Simulation summary

Q: What does AM05 give for CdTaNi2 (P4/mmm)?
A: The volume is 15 Å³ per atom.

Q: What does DFT (r2SCAN) give for Ba2PbZr3O9 (C2) (+3.6% biaxial strain in the (100) plane)?
A: The volume is 16 Å³ per atom.